{"formula": "CuNi5(101) surface", "sg": "P4/mmm, tetragonal", "case": "7.2 Å thick film", "xc": "DFT-PBEsol", "calculated VBM–CBM gap [eV]": 0.00}
{"formula": "Ba2Ca2OP2", "sg": "I4/mmm, tetragonal", "xc": "DFT-HSE06", "calculated VBM–CBM gap [eV]": 1.22}
{"formula": "GeMn2", "sg": "P63/mmc, hexagonal", "xc": "DFT-PBEsol", "calculated VBM–CBM gap [eV]": 0.00}
{"formula": "TaCo2Ni", "sg": "I-4m2", "case": "(100) surface, 3.6 Å film", "xc": "DFT-PBEsol", "calculated VBM–CBM gap [eV]": 0.00}